DFT results

| Crystal | Case | Theory | Remark | Isotropic hyperfine parameter a(⁹³Nb) [MHz] |
|---|---|---|---|---|
| diamond cubic Si | niobium in an interstitial position (Nb(i)), charge +1, spin 1, about C3v symmetry, nucleus: Nb with 10 Si at 2.44 to 2.81 Å, part of the defect and with the most spin | r2SCAN on HSE06 geometries | transition-metal guests' couplings missed their lab check; sensitive to the k-mesh; much of the isotropic part may be the PAW potential's error; the PAW potential put a test molecule's isotropic part far off; the orbital term is left out, and may be large; in a test radical the isotropic part was over 25% off the all-electron value | -63.3 |